Computed values

We ran r²SCAN on HfVN₂ [P6̄m2] (+2.4% biaxial strain in the (0001) plane) and found that its density of states within about 0.2 eV of the Fermi level is 0.583 states/eV per atom, its mean Fermi velocity is 2.982 10⁵ m/s, its energy relative to the unstrained cell is 20.39 meV/atom and its mean in-plane stress, positive in tension is 13.24 GPa. When Sn₂CGe [P6₃mc] is calculated with PBEsol, the density of states within about 0.2 eV of the Fermi level is 0.223 states/eV per atom. When Co₃NiSi₄ [R3] is calculated with SCAN, the density of states within about 0.2 eV of the Fermi level is 0.385 states/eV per atom. We ran PBEsol on Li₂CuN [P3m1] and found that its density of states within about 0.2 eV of the Fermi level is 0.102 states/eV per atom. We ran PBEsol on Au and found that its density of states within about 0.2 eV of the Fermi level is 0.284 states/eV per atom, its mean Fermi velocity is 13.35 10⁵ m/s and its melting point is 1080 K. As measured, it has a melting point of 1064 °C (polycrystal, interconnect wire). When NbSbBr [P3m1] is calculated with PBE+D3(BJ), the density of states within about 0.2 eV of the Fermi level is 0.655 states/eV per atom and the mean Fermi velocity is 3.685 10⁵ m/s. When PbSnO₂S [P4/mmm] (at 3 GPa) is calculated with PBEsol, the density of states within about 0.2 eV of the Fermi level is 0.037 states/eV per atom. When Zr₄TiN₅ [C2/m] (-1.5% biaxial strain in the (001) plane) is calculated with PBE, the density of states within about 0.2 eV of the Fermi level is 0.369 states/eV per atom, the energy relative to the unstrained cell is 8.727 meV/atom and the mean in-plane stress, positive in tension is -8.161 GPa. When NbMoS4 [P-6m2] (-1% uniaxial strain along [1-100]) is calculated with GFN1-xTB (tight binding), the density of states within about 0.2 eV of the Fermi level is 0.735 states/eV per atom, the energy relative to the unstrained cell is 0.554 meV/atom and the uniaxial stress, positive in tension is -1.192 GPa. When AgAl₃ [P4/mmm] is calculated with WC, the density of states within about 0.2 eV of the Fermi level is 0.309 states/eV per atom and the mean Fermi velocity is 11.11 10⁵ m/s. We ran RPBE on alpha-Ca (-3% uniaxial strain along [001], other dimensions held) and found that its density of states within about 0.2 eV of the Fermi level is 1.303 states/eV per atom, its energy relative to the unstrained cell is 2.589 meV/atom and its uniaxial stress, positive in tension is -0.621 GPa. We ran r²SCAN on Ni₃Fe [I4/mmm] and found that its density of states within about 0.2 eV of the Fermi level is 0.858 states/eV per atom, its mean Fermi velocity is 2.835 10⁵ m/s, its spin polarisation near the Fermi level is -68.07 % and its largest spin moment on one atom is 3.061 μB. Experiment gives Ni3Fe (Cu3Au type, Pm-3m) an ordered moment of 2.97 μB (for Fe, ordered, neutron diffraction). We ran PBE+D3(BJ) on SbNbBi2Br2 [P-6m2] and found that its density of states within about 0.2 eV of the Fermi level is 0.501 states/eV per atom. We ran rSCAN on MgInCH [P4/mmm] and found that its density of states within about 0.2 eV of the Fermi level is 0.105 states/eV per atom. We ran PBEsol on HfZrTiN₃ [Imm2] and found that its density of states within about 0.2 eV of the Fermi level is 0.374 states/eV per atom. When TaW [Cmmm] (+1% uniaxial strain along [010]) is calculated with PBEsol, the density of states within about 0.2 eV of the Fermi level is 0.746 states/eV per atom and the mean Fermi velocity is 6.386 10⁵ m/s.